First-principles data

According to r²SCAN, an O atom (bonded to 1 Ga and 3 Zn; 3.81 Å from the defect) at interstitial H (charge -1; as H on metal; nearest metals Zn at 1.8 Å, Ga at 1.8 Å, Zn at 2.2 Å, Zn at 2.5 Å and Zn at 2.7 Å) in a-In–Ga–Zn–O with cation ratio In:Ga:Zn = 1:1:4 (remark: such values missed their lab check; a learned potential made the glass; usually not the lowest form at this charge) has a C_Q (e²qQ/h) of ¹⁷O of -1.96 MHz and a quadrupolar asymmetry parameter ηQ of 0.57.

At the r²SCAN+rVV10 level, Mo(CO)6 adsorbed on Si(100)-(2×1), with one NH2 and one H on each dimer, and every NH2 on the same side of the row (coverage 0.85 per nm², intact) shows a distortion energy of the surface on adsorption of 0.12 eV, a molecular deformation energy on adsorption of 0.02 eV, an adsorbate-slab interaction energy, excluding deformation energies of -0.63 eV and an E_ads,nl (nonlocal dispersion part of the adsorption energy) of -0.44 eV.

According to r²SCAN molecular dynamics, the recoil ejection of F from the surface of initially adsorbate-free W(110) slab with F added at an areal density of 4.7 nm⁻² (individual trajectory of fluorine recoiling perpendicularly outward from 0.12 Å below the slab's highest atom, initial kinetic energy 5.452 eV, 3 F–W bonds to the surface, 0 K, 0.85 nm² cell) has a site-projected magnetic moment of the F (atomic spheres) at 7.45 fs of 0.00 μ_B, a site-projected magnetic moment of the F (atomic spheres) at 16 fs of 0.00 μ_B, a site-projected magnetic moment of the F (atomic spheres) at 24.5 fs of 0.00 μ_B, a site-projected magnetic moment of the F (atomic spheres) at 36.88 fs of 0.33 μ_B, a site-projected magnetic moment of the F (atomic spheres) at 51.63 fs of 0.44 μ_B and a site-projected magnetic moment of the F (atomic spheres) at 64.92 fs of 0.48 μ_B.

According to r²SCAN on r²SCAN+rVV10 geometries, a W atom (in CH3Cl3W; bonded to C and 3 Cl, and to O of the surface) of the adsorbed product of the step O-WCl4* + AlMe3 → O-WMeCl3* + AlMe2Cl (earlier: WCl5 binds at O-H and loses Cl as HCl) on OH-terminated α-cristobalite SiO2(101) bearing 4.9 single Si–OH groups per square nanometer (surface coverage 0.61 nm⁻²) (remark: the product may have lower forms) has a ground-state q_Bader(W) of 2.30 e, a Bader charge of W with the core hole (hole charge included) of 2.07 e, an on-site spin magnetic moment μs of W (ground state, no core hole) of 0.85 μ_B, a local spin moment of W in the presence of the core hole of 0.83 μ_B and an increase in the adsorbate's Bader electron population with the core hole (an overestimate of the charge transfer) of 0.32.

At the r²SCAN with half a core hole level, an O atom (neighbours Ga at 1.87 Å (which has 4 O), Zn at 2.06 Å (4 O), Ga at 2.18 Å (5 O), In at 2.23 Å (5 O)) in InGaZnO4 quenched into the amorphous state at 270 K ps⁻¹ (defect-free, melt-quenched sample 5, broadened by 1 eV, energy scale aligned to the experimental peak of ZnO) (remark: not checked against measurements; a learned potential made the glass) shows an O K-edge absorption cross section at the 1st of 2 peaks of 1.33 Mb and an O K-edge XAS intensity at the top of peak 2 of 2 (as a cross section) of 1.03 Mb.

According to ωB97X-D3(BJ), the gas-phase protolysis Pt(MeCp)(CH3)3 + CH3C(O)OH → Pt(CH3C(O)O)(MeCp)(CH3)2 + CH4 has a first reactant's reacting Pt–C bond length of 2.05 Å, a Pt-C Mayer BO (reacting bond, reactant 1) of 0.95, a q(Pt) (Hirshfeld, reactant 1) of 0.49 e, a length of the reacting H–O bond in the second reactant of 0.97 Å and a BO_Mayer(H–O) of the reacting bond in reactant 2 of 0.95.

At the HSE06 ΔSCF on r²SCAN geometries level, the Zr-Cu pair (Zr_Hf–Cu_i) in monoclinic hafnium oxide [P21/c] (charge +3, atom: Zr with 7 O at 2.04 to 2.32 Å, part of the defect) (remark: such values missed their lab check, which had only other elements) shows a Zr 3d core-level binding energy shift relative to substitutional Zr on the Hf site in charge state 0 of 0.75 eV.

At the harmonic transition-state theory on rev-vdW-DF2 level, the reaction HCOOH* → HCOO* + H* on Mo(110) precovered with 7.1 CO per nm² (1.12 nm² cell) (remark: this method missed its lab check on clean surfaces' barriers; the layer rearranges into a higher form than its reference, and a lower one may exist; any barrier to entering the layer is left out) shows a log10 of the reactive sticking probability at 300 °C, assuming no blocking by the layer of 0.0.

At the r²SCAN+rVV10 level, an isolated Al adatom at the A step of stepped Co(0001) (square microfacet) (remark: this method missed its lab check on metal adatoms) shows an adsorption energy at the base of the step, with respect to an isolated atom (negative means binding) of -4.570 eV.

According to r²SCAN, a Zn atom (bonded to 5 O; 3.62 Å from the defect) at interstitial H (charge -1; as a hydroxyl; nearest metals Ga at 2.4 Å, Ga at 2.5 Å, In at 2.6 Å, In at 2.7 Å and Zn at 3.2 Å) in amorphous In-Ga-Zn oxide (In:Ga:Zn = 3:1:2) (remark: such values missed their lab check; a learned potential made the glass; it may ionize in a larger cell; metals trap two of the electrons, and in HSE06 such forms are almost never as stable as charge +1) has a ⁶⁷Zn C_Q of 8.9 MHz and a quadrupolar asymmetry parameter ηQ of 0.38.

At the RPBE level, an individual Al adatom at the Ir(111) B-step with triangular microfacets (remark: the same calculation in r2SCAN+rVV10 missed its lab check on metal adatoms) shows an adsorption energy at the base of the step, with respect to an isolated atom (negative means binding) of -4.828 eV.

At the rev-vdW-DF2 level, the reaction ZrCl* → Zr* + Cl* on Al-terminated D023-ZrAl3(110) (remark: this method puts whole depositions too far uphill) shows an energy of reaction with all species adsorbed separately of 0.76 eV.

At the r²SCAN level, the Al-C pair (Al_Ge–C_Ge) in diamond-cubic germanium (at the measured lattice, charge -1, C3v symmetry, local vibrational mode: the highest of 4, mainly a stretch of Al-C) shows a fractional contribution of the defect's carbon atom to the kinetic energy of the mode of 0.84, a fractional contribution of the defect's aluminum atom to the kinetic energy of the mode of 0.15 and a displacement angle θ relative to ⟨111⟩ (defect C) of 0 degrees.

At the rev-vdW-DF2//r²SCAN+rVV10 level, the ligand transfer F* + AlCl(CH3)2 → CH3* + AlFCl(CH3), which hands CH3 to the added Zn atom (originally bonded to 5 F) on ZnF2(110) carrying one additional ZnF2 formula unit (cell area 1.65 nm²) (remark: not checked against measurements; a surface atom is also pulled from its site) shows an energy of the separated products relative to the separated reactants of -0.98 eV, a reaction energy to the adsorbed products, referenced to the separated reactants, excluding desorption of -2.66 eV and a product desorption energy of 1.67 eV.

At the transition-state theory with Eckart tunneling on CCSD(T)//ωB97X-D3(BJ) level, the gas-phase protolysis W(CH3O)F5 + CH3OH → W(CH3O)2F4 + HF (remark: the same calculation in ωB97M-V missed its lab check on rates; its basis overbinds saddles with such heavy atoms, so the barrier is probably too low) shows a log10 of the high-pressure-limit rate constant (cm³ molecule⁻¹ s⁻¹) at 100 °C of -22.3, a log10 of the high-pressure-limit rate constant (cm³ molecule⁻¹ s⁻¹) at 200 °C of -20.9, a log10 of the high-pressure-limit rate constant (cm³ molecule⁻¹ s⁻¹) at 300 °C of -19.9 and a log10 of the high-pressure-limit rate constant (cm³ molecule⁻¹ s⁻¹) at 400 °C of -19.2.

At the PBEsol on HSE06 geometries level, Si on Al's site next to Zr on Al's site in alpha-Al2O3 [R-3c] (charge +1, spin 1/2, about C1 symmetry, nucleus: Zr with 6 O at 1.99 to 2.19 Å, part of the defect and with the most spin) (remark: hardly checked against measurements for such a metal; this charge is never the stable one; the orbital term is left out, and may be large; the isotropic part lacks core polarization) shows an anisotropic component (A∥ − A_iso)/2 of the ⁹¹Zr hyperfine tensor of 26.6 MHz.